Al2MgSiN4 [Pc, No. 7]; diffusion Monte Carlo on cohesion (with LDA's fixed nodes); DMC cohesive energy: 5.58 eV/atom
Sr2TeF2 [I4/mmm, No. 139]; diffusion Monte Carlo on cohesion (with LDA's fixed nodes); DMC cohesive energy: 4.89 eV/atom
BaSiO3 [P2_1/c, No. 14]; diffusion Monte Carlo on cohesion (with LDA's fixed nodes); DMC cohesive energy: 6.25 eV/atom
Mg2BaS3 [Immm, No. 71]; diffusion Monte Carlo on cohesion (with LDA's fixed nodes); DMC cohesive energy: 4.23 eV/atom
KSbP2S6 [P2_1, No. 4]; diffusion Monte Carlo on cohesion (with LDA's fixed nodes); DMC cohesive energy: 3.37 eV/atom
rhombohedral SbI3 [R-3, No. 148]; diffusion Monte Carlo on cohesion (with LDA's fixed nodes); DMC cohesive energy: 1.96 eV/atom [expt.: cohesive energy = 1.73 eV per atom (heats of formation)]
SrTeO4 [I41/a]; diffusion Monte Carlo on cohesion (with LDA's fixed nodes); DMC cohesive energy: 4.31 eV/atom
ordered K0.25Na0.75MgF3 [Pm, No. 6]; diffusion Monte Carlo on cohesion (with LDA's fixed nodes); DMC cohesive energy: 4.586 eV/atom
Na6OTe2 [Fm-3m, No. 225]; diffusion Monte Carlo on cohesion (with LDA's fixed nodes); DMC cohesive energy: 2.73 eV/atom
BaSCl [Immm, No. 71]; diffusion Monte Carlo on cohesion (with LDA's fixed nodes); DMC cohesive energy: 4.38 eV/atom
BaB2S4 [Cc, No. 9]; diffusion Monte Carlo on cohesion (with LDA's fixed nodes); DMC cohesive energy: 4.81 eV/atom
Cs2SiF6 [Fm-3m, No. 225]; diffusion Monte Carlo on cohesion (with LDA's fixed nodes); DMC cohesive energy: 4.75 eV/atom
orthorhombic MgSiN2 [Pna21]; diffusion Monte Carlo on cohesion (with LDA's fixed nodes); DMC cohesive energy: 5.347 eV/atom
maleevite (BaSi2B2O8); diffusion Monte Carlo on cohesion (with LDA's fixed nodes); DMC cohesive energy: 6.59 eV/atom
Sr6P3N [R-3, No. 148]; diffusion Monte Carlo on cohesion (with LDA's fixed nodes); DMC cohesive energy: 3.56 eV/atom
periclase (MgO); diffusion Monte Carlo on cohesion (with LDA's fixed nodes); DMC cohesive energy: 5.16 eV/atom [expt.: cohesive energy = 5.1879 eV per atom (cubic, 0 K)]
ordered Sr0.5Ca0.5ClF [P4/nmm, No. 129]; diffusion Monte Carlo on cohesion (with LDA's fixed nodes); DMC cohesive energy: 4.86 eV/atom
c-BP; diffusion Monte Carlo on cohesion (with LDA's fixed nodes); DMC cohesive energy: 5.199 eV/atom [expt.: cohesive energy = 984 kJ/mol (heats of formation)]
Ca5P3H [P6_3/mcm, No. 193]; diffusion Monte Carlo on cohesion (with LDA's fixed nodes); DMC cohesive energy: 3.56 eV/atom
Al2CS [R-3m]; diffusion Monte Carlo on cohesion (with LDA's fixed nodes); DMC cohesive energy: 5.15 eV/atom
Sb3AsS6 [Pmc2_1, No. 26]; diffusion Monte Carlo on cohesion (with LDA's fixed nodes); DMC cohesive energy: 2.925 eV/atom
Li2O [Fm-3m]; diffusion Monte Carlo on cohesion (with LDA's fixed nodes); DMC cohesive energy: 4.01 eV/atom [expt.: cohesive energy = 3.99 eV per atom (atomization enthalpy at 298 K, from measured heats, thermochemical cycle)]
Ca6Si6O17(OH)2 [P-1]; diffusion Monte Carlo on cohesion (with LDA's fixed nodes); DMC cohesive energy: 6.02 eV/atom
ZrCa2F8 [I-42m, No. 121]; diffusion Monte Carlo on cohesion (with LDA's fixed nodes); DMC cohesive energy: 5.65 eV/atom